rev-vdW-DF2//r2SCAN+rVV10 run on clean Cu(111), tetrakis(dimethylamido)hafnium adsorbed on a full inhibitor layer of butylphosphonic acid (bound by BuPO3H2 → PC4H10O3* + ½ H2; 5.4 per nm²), slab cell with a surface area of 1.48 nm² (remark: not checked against measurements) finished: molecular ΔE_ads (negative for binding) = -0.48 eV
r2SCAN-D4//ωB97X-D3(BJ) run on gas-phase dissociation AlH3(PMe3) → AlH3 + PMe3 (remark: not checked against measurements) finished: bond dissociation energy (BDE) at 0 K = 1.24 eV
GGA-PBEsol run on oxygen-deficient Zn-doped rutile TiO2 (2 Ti-site Zn and 2 O vacancies in 8 f.u.), stress-free P1 structure, lowest-energy arrangement identified (remark: not checked against measurements; the rutile cell is probably only metastable) finished: lowest optical phonon frequency at q = 0 (22-atom cell, no non-analytic correction) = 75 cm^-1, maximum optical phonon frequency at Γ (22-atom cell, LO–TO splitting neglected) = 854 cm^-1
r2SCAN meta-GGA run on polar orthorhombic (Pca21) ZrO2 with Al on 6.25% of the cation sites and compensating vacancies on 1.56% of the O sites, (001) film at -2% biaxial strain, one quasi-random Zr30Al2O63 cell, single domain, axis 1 the long one and 3 along the polarization as counted from fluorite (remark: not checked against measurements; functionals disagree widely) finished: piezoelectric stress coefficient e33 = -0.85 C/m2